Calculated properties

According to LAK on r²SCAN geometries, an O atom (bonded to 2 Ga and 2 Zn; to 1 In, 2 Ga and 1 Zn without the defect; 3.28 Å from the defect) at interstitial H (charge -1; as H on metal; nearest metals In at 1.8 Å, Ga at 2.7 Å, Zn at 2.8 Å, Ga at 3.1 Å and In at 3.3 Å) in underdense amorphous InGaZnO$_4$ of density 4.75 g/cm³ (remark: such values missed their lab check; a learned potential made the glass; usually not the lowest form at this charge; the sign means little, as η is near 1) has a ¹⁷O C_Q of 3.02 MHz.